Computed values

| formula | space group | system | method | remark | result |
|---|---|---|---|---|---|
| Ta₂Nb₂C₃ | - | (11-20) film, roughly 8 angstroms thick, using the ordered phase's crystallographic axes, outermost tantalum atoms replaced by titanium | PBEsol | - | DOS within ~0.2 eV of EF 0.626 states/eV per atom |
| orthorhombic La₅RuSn₂ | Pbam, No. 55 | (010) slab, 18.7 Å thick | HSE12s | - | DOS within ~0.2 eV of EF 0.814 states/eV per atom |
| rhombohedral Co₂AgCu | R3m, No. 160 | (11-20) slab, 7.8 Å thick | HSE06 | doubtful: the run may have ended in a false, metastable or unconverged electronic or spin state | DOS within ~0.2 eV of EF 0.231 states/eV per atom; spin polarization near the Fermi level 15.89 %; highest spin moment of any atom 2.251 μB |
| YRhBi2 | P4/nmm | (100) surface, 9.0 Å film | r²SCAN+SOC | - | DOS within ~0.2 eV of EF 0.464 states/eV per atom |